{"formula": "c-Si", "case": "defect pair of zinc at a substitutional site and hydrogen in an interstitial position, charge 0, spin 1/2, about C1 symmetry, nucleus: Si with 4 Si at 2.35 to 2.36 Å, 3.76 Å from the atom with the most spin", "xc": "r²SCAN on HSE06 geometries", "remark": "probably depends on the cell's size", "net unpaired spin inside the atomic Voronoi polyhedron [electrons]": 0.022}
{"formula": "4H-SiC", "case": "defect pair of substitutional chlorine on the carbon site and hydrogen in an interstitial position, 4H polytype, charge +1, spin 1/2, on the quasi-cubic site of C, about C1 symmetry, nucleus: Si with 4 C at 1.88 to 1.89 Å, 4.88 Å from the atom with the most spin", "xc": "r²SCAN on HSE06 geometries", "net unpaired spin inside the atomic Voronoi polyhedron [electrons]": 0.010}
{"formula": "baddeleyite-type HfO₂", "case": "substitutional nitrogen on the oxygen site, charge 0, spin 1/2, on the O site with 3 Hf at a mean 2.08 Å, about C1 symmetry, nucleus: Hf with 6 O at 2.04 to 2.23 Å and 1 N at 2.10 Å, 2.1 Å from the atom with the most spin", "xc": "PBEsol on HSE06 geometries", "remark": "this charge is never the stable one", "net unpaired spin inside the atomic Voronoi polyhedron [electrons]": -0.001}
{"formula": "α-quartz SiO₂", "case": "substitutional vanadium on the silicon site, charge -1, spin 1, about C2 symmetry, nucleus: V with 4 O at 1.86 Å, part of the defect and with the most spin", "xc": "HSE06", "net unpaired spin inside the atomic Voronoi polyhedron [electrons]": 1.816, "l = 0 projected spin population in the atom's PAW sphere [electrons]": 0.010, "p-orbital spin population in the atom's PAW sphere [electrons]": 0.009, "d-orbital spin population in the atom's PAW sphere [electrons]": 1.803}
{"formula": "β-Si3N4", "sg": "P63/m", "case": "Sb on Si's site, charge 0, spin 1/2, about Cs symmetry, nucleus: Si with 4 N at 1.71 to 1.74 Å, 5.89 Å from the atom with the most spin, mean of 2 alike", "xc": "PBEsol on HSE06 geometries", "remark": "this charge is never the stable one", "net unpaired spin inside the atomic Voronoi polyhedron [electrons]": 0.004}